When an In atom (bonded to 5 O at 2.03 to 2.23 Å) in amorphous In-Ga-O with In:Ga = 2:1 (pristine structure from quench run 5) is calculated with r2SCAN with semicore states (remark: such values missed their lab check, which had only other elements; a learned potential made the glass; the sign means little, as η is near 1), the ¹¹⁵In C_Q is -48 MHz.